First-principles data

[DFT-PBEsol] yttrium niobium carbide YNb3C3 (Cm, monoclinic): crystallographic density Dx = 7.07 g/cm3, DOS(EF) = 0.26 per eV per atom